Simulation summary

We ran PBEsol (partly with r²SCAN force constants) + T-matrix and Boltzmann transport on a substitutional Cd impurity at the Si site in 3C-silicon carbide (defect charge +1, spin moment 3 μB, concentration 1·10²⁰ cm⁻³, neglecting scattering by free electrons and holes) (remark: the same calculation in r2SCAN missed its lab check on dopants that give free carriers; leaves out scattering by the defect's spin or reorientation; from a small supercell, whose images affect the defect strongly; sensitive to a small gap between the defect's levels) and found that its average phonon-defect scattering rate at 2 THz due to the mass difference only is 0.89 ns⁻¹, its average phonon-defect scattering rate at 3 THz due to the mass difference only is 7.3 ns⁻¹, its average phonon-defect scattering rate at 4 THz due to the mass difference only is 56 ns⁻¹, its average phonon-defect scattering rate at 6 THz due to the mass difference only is 260 ns⁻¹, its average phonon-defect scattering rate at 8 THz due to the mass difference only is 76 ns⁻¹ and its average phonon-defect scattering rate at 12 THz due to the mass difference only is 61 ns⁻¹.

When Na on Ga's site in alpha-Ga2O3 [R-3c] (charge -2, no free-carrier scattering, 1e20 defects/cm³) is calculated with PBEsol (partly with r²SCAN force constants) + T-matrix and Boltzmann transport (remark: the same calculation in r2SCAN missed its lab check on dopants that give free carriers), the average phonon-defect scattering rate at 1.5 THz due to the mass difference only is 0.12 ns⁻¹, the average phonon-defect scattering rate at 2 THz due to the mass difference only is 0.37 ns⁻¹, the average phonon-defect scattering rate at 3 THz due to the mass difference only is 2.1 ns⁻¹, the average phonon-defect scattering rate at 4 THz due to the mass difference only is 10 ns⁻¹, the average phonon-defect scattering rate at 6 THz due to the mass difference only is 38 ns⁻¹ and the average phonon-defect scattering rate at 8 THz due to the mass difference only is 43 ns⁻¹.

We ran r²SCAN + T-matrix and Boltzmann transport on Be on Zn's site in ZnInGaO4 [R3m] (ordered model, neutral, 1e20 defects/cm³) (remark: this method missed its lab check; the real, disordered material conducts heat much less well) and found that its average phonon-defect scattering rate at 0.5 THz due to the mass difference only is 0.0038 ns⁻¹, its average phonon-defect scattering rate at 1 THz due to the mass difference only is 0.059 ns⁻¹, its average phonon-defect scattering rate at 1.5 THz due to the mass difference only is 0.30 ns⁻¹, its average phonon-defect scattering rate at 2 THz due to the mass difference only is 1.0 ns⁻¹, its average phonon-defect scattering rate at 3 THz due to the mass difference only is 11 ns⁻¹ and its average phonon-defect scattering rate at 4 THz due to the mass difference only is 26 ns⁻¹.